1. Ru(CH3NC(CH3)NCH2)(Me-amd) adsorbed on Ru(10-11), Me-amd: N,N'-dimethylacetamidinate: rev-vdW-DF2 (remark: this method missed its lab check) reaction energy to form it from solid ruthenium and gaseous CH₄, NH₃ and H₂ 5.43 eV